crystal & space group & case & functional & calculated band gap [eV] & lab value \\
\hline
monoclinic MgCaNH & C2 & - & GGA-PBEsol & 2.32 & - \\
monoclinic SnSiGe2 & Cm & (001) in-plane biaxial strain of -1% & r²SCAN & 0.28 & - \\
trigonal Ge3Si & P3m1 & under +5.4% shear between [1-100] and [0001] & GGA-PBE & 0.00 & - \\
orthorhombic AuCsSe & Cmcm & (001) in-plane biaxial strain of +1.5% & PBE0@PBE & 3.23 & - \\
ferroelectric LN & - & uniaxially strained by -3% along [1-100], zero transverse strain & DFT-LDA & 3.45 & unstrained LiNbO3 (R3c): optical gap 3.85 eV (single crystal, congruent composition, absorption edge at 322 nm) \\
Au2AsPO8 & C2 & +1.5% biaxial strain in the (001) plane, other dimensions held & HSE06@PBE & 3.43 & - \\
Pt2GeSi & Pmn21 & -1.5% biaxial strain in the (001) plane & GGA-PBEsol & 0.00 & - \\
GeAs2S2Te2 & Cm & at 6 GPa & HSEsol & 0.00 & - \\